Computed values

## amorphous InGaZnO4 with a low mass density of 4.75 g cm⁻³, O atom (neighbours Zn at 1.86 Å (which has 3 O), Ga at 1.93 Å (4 O), Ga at 1.98 Å (5 O); 3.73 Å from the defect) at an O vacancy (charge +2; the missing O was bonded to 2 In and 1 Zn; nearest metals In at 2.5 Å, Zn at 2.6 Å, In at 2.7 Å, Ga at 3.3 Å and Ga at 3.6 Å)
r2SCAN with a full core hole results
remark: such values missed their lab check; a learned potential made the glass; the structure isn't a minimum in HSE06; includes a lasting rearrangement of the glass
shift of the onset of the O K-edge absorption (relative to the same atom without the defect): 0.76 eV
shift of the centroid of the O K-edge absorption (relative to the same atom without the defect): 0.07 eV